Within HSE06 (partly with r2SCAN force constants) + T-matrix, Sn substituting for B (Sn_B) in cubic BAs (charge +1) (remark: not checked against measurements; from a small supercell, whose images affect the defect strongly) is found to have a resonant phonon-scattering frequency of 3.0 THz. Within PBEsol (partly with r2SCAN force constants) + T-matrix, O on P's site in zinc-blende GaP (F-43m) (charge +1) (remark: not checked against measurements; the defect's scattering is probably a little low; a weak resonance can come from the cell's size; rough, as an atom is too loosely held to be harmonic) is found to have a resonant phonon-scattering frequency of 1.3 THz. Within PBEsol (partly with r2SCAN force constants) + T-matrix, Ta substituting for In (Ta_In) in ZnInGaO₄ (R3m) (ordered model, charge +2) (remark: not checked against measurements; the defect's scattering is probably a little low; a weak resonance can come from the cell's size; the real, disordered material conducts heat much less well) is found to have a resonant phonon-scattering frequency of 1.7 THz. Within r2SCAN + T-matrix, Ge substituting for Si (Ge_Si) in β-Si₃N₄ (charge -2, Ge relaxed off the site, like an interstitial beside a vacancy) (remark: not checked against measurements; the defect's scattering is probably a little low; a weak resonance can come from the cell's size; this method makes the pure crystal's conductivity far too high) is found to have a resonant phonon-scattering frequency of 4.1 THz. Ir at a substitutional site (Ir_C) in diamond (C) (charge +1) was studied in HSE06 (partly with r2SCAN force constants) + T-matrix (remark: not checked against measurements; from a small supercell, whose images affect the defect strongly), where its resonant phonon-scattering frequency equals 4.9 THz. Within HSE06 (partly with r2SCAN force constants) + T-matrix, P substituting for Al (P_Al) in α-Al₂O₃ (R3̄c) (charge -2, P relaxed off the site) (remark: not checked against measurements; the defect's scattering is probably a little low; a weak resonance can come from the cell's size) is found to have a resonant phonon-scattering frequency of 3.3 THz. Within HSE06 (partly with r2SCAN force constants) + T-matrix, a vacancy on the C sublattice of 3C-SiC (F4̄3m) (charge +2) (remark: not checked against measurements; the defect's scattering is probably a little low; a weak resonance can come from the cell's size; from a small supercell, whose images affect the defect strongly; a lower structure may have been missed; this charge state may not be the stable one) is found to have a resonant phonon-scattering frequency of 5.6 THz. Within PBEsol (partly with r2SCAN force constants) + T-matrix, Sb substituting for Al (Sb_Al) in AlN (charge +2) (remark: not checked against measurements; the defect's scattering is probably a little low; a weak resonance can come from the cell's size) is found to have a resonant phonon-scattering frequency of 4.0 THz.